Within PBEsol on r²SCAN geometries, Ag on Ti's site in amorphous Ti42Si8N50 (mean over sites) (remark: not checked against measurements; a learned potential made the glass; some hops differ from the host atom's; sites were chosen for an easy hop of the host's atom) is found to have an impurity–vacancy binding energy with a neighboring V_Ti (positive values mean attraction) of -0.09 eV.

Within HSE06 on r²SCAN geometries, an O atom (neighbours Ga at 1.84 Å (which has 3 O), Ga at 1.88 Å (4 O), In at 2.10 Å (5 O); 3.09 Å from the defect) at an O vacancy (charge +1; the missing O was bonded to 3 Ga; nearest metals Ga at 1.8 Å, Ga at 2.5 Å, Ga at 2.7 Å, In at 3.0 Å and Ga at 3.3 Å) in amorphous indium-gallium oxide (1:1 In:Ga) (remark: not checked against measurements; a learned potential made the glass; it may ionize in a larger cell; this form is never the stable one in HSE06) is found to have an isotropic component of the ¹⁷O hyperfine tensor of -91.0 MHz, a smallest-magnitude principal component of the oxygen-17 hyperfine interaction of -83.0 MHz, an intermediate-magnitude ¹⁷O A-tensor principal component of -84.0 MHz and a largest-magnitude principal value of the ¹⁷O hyperfine tensor of -105 MHz.